Crystal  Space group  Functional  Calculated E_g [eV]
AgNiAuF6  P-31c  HSE06 hybrid DFT  1.60
AgBr6CsSe  P312  HSE06 hybrid DFT  2.60